Simulation summary

We ran transition-state theory on HSE06-D3(BJ)//r²SCAN+rVV10 on the reaction N-H* + Hf(OiPr)4 → N-Hf(OiPr)3* + iPrOH (Hf(OiPr)4 = tetraisopropoxohafnium) on β-Si3N4(0001) with 6.0 OH and 6.0 NH per nm² (1.50 nm² cell, gas at 10 Pa) (remark: r2SCAN+rVV10 missed its lab check on sticking probabilities; a lower path may exist; the slab has a lower form; with estimated vibrations) and found that its lg(r_net / s⁻¹) per site, competing pathways excluded, T = 150 °C is -0.6, its lg(r_net / s⁻¹) per site, competing pathways excluded, T = 250 °C is -0.5, its lg(r_net / s⁻¹) per site, competing pathways excluded, T = 350 °C is -1.2 and its lg(r_net / s⁻¹) per site, competing pathways excluded, T = 450 °C is -1.7.

When the reaction [C4H9S]* + AlCl3 → Cl* + [C4H9S]AlCl2 at a full inhibitor layer of butanethiol (bound by BuSH → C4H9S* + ½ H2; 6.1 per nm²) on clean Cu(111) (1.48 nm² supercell, gas pressure 10 Pa) is calculated with transition-state theory on r²SCAN+rVV10 (remark: not checked against measurements; with estimated vibrations), the lg(r_net / s⁻¹) per site, competing pathways excluded, T = 150 °C is -19.5, the lg(r_net / s⁻¹) per site, competing pathways excluded, T = 250 °C is -15.7 and the lg(r_net / s⁻¹) per site, competing pathways excluded, T = 350 °C is -13.0.

When the reaction Hf(NMe2)4 → C8H23HfN4* + H* (by C-H scission; Hf(NMe2)4 = tetrakis(dimethylamido)hafnium) at a full inhibitor layer of thiophene (bound by thiophene → C4H4S*; 2.7 per nm²) on bare W(110) (1.48 nm² cell, gas at 10 Pa) is calculated with transition-state theory on r²SCAN+rVV10 (remark: not checked against measurements; assumes that the H is carried off; with estimated vibrations), the lg(r_net / s⁻¹) per site, competing pathways excluded, T = 150 °C is -5.7, the lg(r_net / s⁻¹) per site, competing pathways excluded, T = 250 °C is -5.9 and the lg(r_net / s⁻¹) per site, competing pathways excluded, T = 350 °C is -6.0.

When the reaction [C4H9S]* + HfCl4 → Cl* + [C4H9S]HfCl3 at a full inhibitor layer of butanethiol (bound by BuSH + OH* → C4H9S* + H2O; 5.2 per nm²), less one molecule per cell, on amorphous InGaZnO₄ with 6.9 OH/nm² (1.16 nm² supercell, gas pressure 10 Pa) is calculated with transition-state theory on optB88-vdW//r²SCAN+rVV10 (remark: not checked against measurements; from a constrained structure, not a true saddle; in the adsorbed product the ligand only bridges to the surface; one patch of a glass that a learned potential made; the products lie above the transition state; the slab has a lower form; the top may be a constrained point on the way into the layer; with estimated vibrations), the lg(r_net / s⁻¹) per site, competing pathways excluded, T = 150 °C is -2.8, the lg(r_net / s⁻¹) per site, competing pathways excluded, T = 250 °C is -1.0 and the lg(r_net / s⁻¹) per site, competing pathways excluded, T = 350 °C is 0.1.